transition-state theory on HSE06-D3(BJ)//r2SCAN+rVV10 gives the reaction Ru(dmpd)* + H2 → RuH(dmpd)* + H* (with that H on an atom that held the fragment) on amorphous Ta2O5 with 4.7 OH per nm², functionalized through O-H* + Ru(dmpd)2 → O-Ru(dmpd)* + Hdmpd, dmpd = dimethylpentadienyl (1.27 nm² periodic slab, gas held at 10 Pa) (remark: not checked against measurements; a lower path may exist; an unconfirmed saddle; one patch of a glass that a learned potential made; the adsorbed and transition states count from slightly different forms of the surface; the precursor's own reaction is doubtful; the slab has a lower form; with estimated vibrations) a log10 of the rate constant of the reaction from the adsorbed state in s⁻¹ (250 °C) of 2.4.

transition-state theory on rev-vdW-DF2//r2SCAN+rVV10 predicts that the reaction O-H* + MoO2Cl2 → O-MoO2Cl* + HCl at a full inhibitor layer of trimethoxy(propyl)silane (bound by Si(nPr)(OMe)3 + H* → SiC5H13O2* + CH4O; 2.0 per nm²), less one molecule per cell, on amorphous WO3 surface bearing 4.1 OH groups per square nanometer, a model of the native oxide on W metal (1.46 nm² periodic slab, gas held at 10 Pa) (remark: not checked against measurements; from a constrained structure, not a true saddle; one patch of a glass that a learned potential made; the separated products may be too high; with estimated vibrations) has a log10 of the net rate per site in s⁻¹, ignoring competing reactions (250 °C) of 2.0, a log10 of the net rate per site in s⁻¹, ignoring competing reactions (400 °C) of 1.4 and a log10 of the net rate per site in s⁻¹, ignoring competing reactions (550 °C) of 1.1.

r2SCAN+rVV10 gives the reaction MoCl5 → MoCl4* + Cl* at a full inhibitor layer of butanethiol (bound by BuSH → C4H9S* + ½ H2; 5.4 per nm²), less one molecule per cell, on clean (111) facet of Pt (supercell area of 1.67 nm²) (remark: not checked against measurements; from a constrained structure, not a true saddle; the inhibitors move aside, over an unknown barrier) a transition-state energy (relative to the separated reactants) of -0.99 eV, an activation barrier (from the adsorbed state) of 0.74 eV and a shift of the transition-state energy by the inhibitor (inhibited less uninhibited surface, each at its best site) of 2.12 eV.

r2SCAN+rVV10 gives (benzene)(1,3-cyclohexadiene)ruthenium adsorbed on a full inhibitor layer of butanethiol (bound by BuSH → C4H9S* + ½ H2; 6.1 per nm²), less one molecule per cell, on clean (111) facet of Cu (supercell area of 1.48 nm²) (remark: not checked against measurements) a molecular adsorption energy (negative if bound) of -0.61 eV.

transition-state theory on rev-vdW-DF2//r2SCAN+rVV10 gives the reaction [C6H5O]* + Ru(EtCp)2 → EtCp* + [C6H5O]Ru(EtCp) (Ru(EtCp)2 = bis(ethylcyclopentadienyl)ruthenium) at a full inhibitor layer of phenol (bound by phenol + OH* → C6H5O* + H2O; 4.1 per nm²), less one molecule per cell, on amorphous SiO2 with 4.1 OH per nm² (1.45 nm² cell, gas at 10 Pa) (remark: not checked against measurements; from a constrained structure, not a true saddle; one patch of a glass that a learned potential made; the final products' energy is unknown; the slab has a lower form; with estimated vibrations) a log10 of the net rate per site in s⁻¹, ignoring competing reactions (150 °C) of -50.1, a log10 of the net rate per site in s⁻¹, ignoring competing reactions (250 °C) of -41.2 and a log10 of the net rate per site in s⁻¹, ignoring competing reactions (350 °C) of -35.1.

rev-vdW-DF2//r2SCAN+rVV10 predicts that the reaction Si(OH)(OtBu)3 → Si(OtBu)3* + OH* (Si(OH)(OtBu)3 = tris(tert-butoxy)(hydroxy)silane) at a full inhibitor layer of aniline (bound by aniline → C6H6N* + ½ H2; 2.6 per nm²) on clean (110) facet of Mo (supercell area of 1.54 nm²) (remark: not checked against measurements; an unconfirmed saddle; the inhibitors move aside, over an unknown barrier) has a transition-state energy (relative to the separated reactants) of 2.41 eV, an activation barrier (from the adsorbed state) of 3.25 eV and a shift of the transition-state energy by the inhibitor (inhibited less uninhibited surface, each at its best site) of 3.99 eV.

transition-state theory on rev-vdW-DF2//r2SCAN+rVV10 predicts that the reaction [C8H17S]* + Hf(NMe2)4 → NMe2* + [C8H17S]Hf(NMe2)3 (Hf(NMe2)4 = tetrakis(dimethylamido)hafnium) at a full inhibitor layer of 1-octanethiol (bound by OctSH → C8H17S* + ½ H2; 5.7 per nm²) on clean (0001) facet of Ru (1.57 nm² periodic slab, gas held at 10 Pa) (remark: not checked against measurements; an inhibitor lifts off the surface, over an unknown barrier; from a constrained structure, not a true saddle; with estimated vibrations) has a log10 of the rate constant of the reaction from the adsorbed state in s⁻¹ (250 °C) of -75.6.

optB88-vdW//r2SCAN+rVV10 predicts that the reaction Hf(MeCp)2Me2 → C14H19Hf* + H* (by C-H scission; Hf(MeCp)2Me2 = dimethylbis(methylcyclopentadienyl)hafnium) at a full inhibitor layer of (dimethylamino)trimethylsilane (bound by SiMe3(NMe2) → SiC5H14N* + ½ H2; 2.0 per nm²), less one molecule per cell, on clean (110) facet of W (supercell area of 1.48 nm²) (remark: not checked against measurements; other bonds change too) has a transition-state energy (relative to the separated reactants) of -1.69 eV, a shift of the transition-state energy by the inhibitor (inhibited less uninhibited surface, each at its best site) of -0.03 eV and a reaction energy (from the separated reactants to the adsorbed products) of -2.39 eV.

transition-state theory on r2SCAN+rVV10 predicts that Mo(CO)6 adsorbed on rutile SnO2(110) terminated by 4.7 terminal and 4.7 bridging OH groups per nm² (1.29 nm² periodic slab, gas held at 10 Pa) (remark: not checked against measurements; sensitive to the slab's thickness) has a log10 of the equilibrium fractional coverage by the intact molecule, ignoring reactions (250 °C) of -9.2.

transition-state theory on ωB97M-V//r2SCAN+rVV10 gives H2 adsorbed on AlN(0001), with NH2 on three in four of the top Al atoms and NH3 on the rest, carrying the product of RuCpEt(CO)2 → Ru(C5H5)Et(CO)* + CO (1.00 nm² periodic slab, gas held at 10 Pa) (remark: not checked against measurements; the polar slab has an unscreened field; the precursor's own reaction is doubtful) a log10 of the equilibrium fractional coverage by the intact molecule, ignoring reactions (250 °C) of -7.0.

transition-state theory on HSE06-D3(BJ)//r2SCAN+rVV10 predicts that the reaction C6H15OSi* + H2O → C6H16OSi + OH* at a full inhibitor layer of butyl(dimethylamino)dimethylsilane (bound by SiMe2(nBu)(NMe2) + H* → SiC6H15* + C2H7N; 2.5 per nm²) on a-HfO2 slab with 6.7 surface OH per nm² (1.19 nm² periodic slab, gas held at 10 Pa) (remark: r2SCAN+rVV10 missed its lab check on layers' densities and losses; one patch of a glass that a learned potential made; other bonds change too) has a Arrhenius activation energy of desorption of the gaseous product (250 °C) of 1.21 eV and a log10 of the rate constant of desorption of the gaseous product in s⁻¹ (250 °C) of 8.0.

transition-state theory on rev-vdW-DF2//r2SCAN+rVV10 predicts that the reaction O-H* + Ru(C6H6)(chd) → O-Ru(chd)(C6H6·H)* (Ru(C6H6)(chd) = (benzene)(1,3-cyclohexadiene)ruthenium) on β-Si3N4(0001) with 6.0 OH/nm² and 6.0 NH/nm² (1.50 nm² periodic slab, gas held at 10 Pa) (remark: this method missed its lab check on sticking probabilities; a lower path may exist; the slab has a lower form; with estimated vibrations) has a log10 of the rate constant of the reaction from the adsorbed state in s⁻¹ (250 °C) of -1.3.

transition-state theory on optB88-vdW//r2SCAN+rVV10 gives the reaction MoF6 → MoF5* + F* on clean (110) surface of NiAl (0.92 nm² periodic slab, gas held at 10 Pa) (remark: r2SCAN+rVV10 missed its lab check on sticking probabilities; a higher saddle may lie on the way; a lower path may exist; other bonds change too) a log10 of the reverse rate constant in s⁻¹ (250 °C) of 7.4 and a log10 of the reaction probability per collision (250 °C) of 0.0.

optB88-vdW//r2SCAN+rVV10 gives the reaction Ru(chd)(CO)2* + H2 → Ru(chd)(CO)2(H2) (which leaves the surface) on amorphous MoO3 with 4.1 OH per nm² (a model of molybdenum's native oxide), carrying the product of Ru(chd)(CO)3 → Ru(chd)(CO)2* + CO (supercell area of 1.46 nm²) (remark: not checked against measurements; its electronic state is in doubt; one patch of a glass that a learned potential made; the precursor's own reaction is doubtful) a reaction energy (from the separated reactants to the adsorbed products) of 0.30 eV and a desorption energy of the gaseous product of 1.27 eV.

transition-state theory on HSE06-D3(BJ)//r2SCAN+rVV10 gives tricarbonyl(trimethylenemethane)ruthenium adsorbed on (110) face of silicon in which every outermost atom carries one hydrogen atom (supercell area of 1.25 nm²) (remark: not checked against measurements) a log10 of the rate constant of molecular desorption in s⁻¹ (150 °C) of 12.7.

transition-state theory on optB88-vdW//r2SCAN+rVV10 gives the reaction [C4H7O2]* + MoCl5 → Cl* + [C4H7O2]MoCl4* at a full inhibitor layer of butanoic acid (bound by nPrCOOH → C4H7O2* + ½ H2; 5.6 per nm²) on bare TiN(100) (1.78 nm² cell, gas at 10 Pa) (remark: not checked against measurements; each molecule is taken to wait as the bound ion; from a constrained structure, not a true saddle; the adsorbed precursor is ionized, so this holds only at about one per cell; with estimated vibrations) a Arrhenius activation energy of the reaction from the adsorbed state (400 °C) of 3.66 eV and a log10 of the rate constant of the reaction from the adsorbed state in s⁻¹ (400 °C) of -16.7.

transition-state theory on HSE06-D3(BJ)//r2SCAN+rVV10 predicts that the reaction Ge-H* + Ru(EtCp)2 → Ge-Ru(EtCp)* + EtCpH (Ru(EtCp)2 = bis(ethylcyclopentadienyl)ruthenium) on Si0.5Ge0.5(100) with Si–Ge dimers each carrying OH on the Si and H on the Ge, the OH alternating sides along the row (1.22 nm² periodic slab, gas held at 10 Pa) (remark: r2SCAN+rVV10 missed its lab check on sticking probabilities; a lower path may exist; crowded by its periodic images; one random arrangement of the alloy) has a Arrhenius activation energy of the reaction from the adsorbed state (250 °C) of 2.23 eV, a log10 of the rate constant of the reaction from the adsorbed state in s⁻¹ (250 °C) of -8.8, a log10 of the reverse rate constant in s⁻¹ (250 °C) of 1.5 and a log10 of the reaction probability per collision (250 °C) of -17.0.

RPBE//r2SCAN+rVV10 gives the reaction Ru(dmbd)(CO)3 → C9H9O3Ru* + H* (by C-H scission, on the surface's metal atoms; Ru(dmbd)(CO)3 = tricarbonyl(2,3-dimethylbutadiene)ruthenium) on distorted cubic TaN(100), bare (supercell area of 1.54 nm²) (remark: not checked against measurements; a structure isn't fully relaxed; its electronic state is in doubt; other bonds change too; the ideal slab's distortion is peculiar to this cell) a reaction energy (from the separated reactants to the adsorbed products) of -0.34 eV.

transition-state theory on optB88-vdW//r2SCAN+rVV10 predicts that bis(ethylcyclopentadienyl)ruthenium adsorbed on a full inhibitor layer of aniline (bound by aniline → C6H6N* + H*; 2.7 per nm²) on bare NiSi(010), in the setting Pnma, whose b is the shortest axis (1.13 nm² cell, gas at 10 Pa) (remark: not checked against measurements; the slab has a lower form; with estimated vibrations) has a log10 of the equilibrium fractional coverage by the intact molecule, ignoring reactions (250 °C) of -3.4.

transition-state theory on optB88-vdW//r2SCAN+rVV10 predicts that the reaction C6H9* + H2O → hexyne + OH* at a full inhibitor layer of 3-hexyne (bound by hexyne → C6H9* + ½ H2; 3.4 per nm²) on clean (0001) facet of Co (1.47 nm² periodic slab, gas held at 10 Pa) (remark: r2SCAN+rVV10 missed its lab check on layers' densities and losses; a higher saddle may lie on the way) has a Arrhenius activation energy of the reaction from the adsorbed state (250 °C) of 0.89 eV, a log10 of the rate constant of the reaction from the adsorbed state in s⁻¹ (250 °C) of 1.5, a log10 of the reverse rate constant in s⁻¹ (250 °C) of 4.4 and a log10 of the reaction probability per collision (250 °C) of -10.8.